First-principles data

Task: estimate the r²SCAN+rVV10 result for a free-standing (001) film of 6 cation layers cut from polar orthorhombic (Pca21) HfO2 (polar axis c, with 4 H2O taken up on each face per 26 Å² cell, faces named by its polarization as cut) (remark: not checked against measurements; the film left that phase as it relaxed, and what it became depends on the search).
Answer: excess normal force per unit width per face along the 5.01 Å cell edge (positive in tension) -7.17 N/m, surface excess stress per side of the slab, at right angles to the 5.01 Å cell axis (negative if compressive) -7.62 N/m and absolute in-plane excess shear stress per surface parallel to the 5.01 Å cell edge 0.11 N/m